[GGA-PBEsol] Ag1 Pt2 Y1 [I4/mmm]: volume per atom = 17.6 Å3/atom
[PET-OMAD-S (machine-learned potential)] SnGe5Pb2 [Cmm2]: volume per atom = 28.5 Å3/atom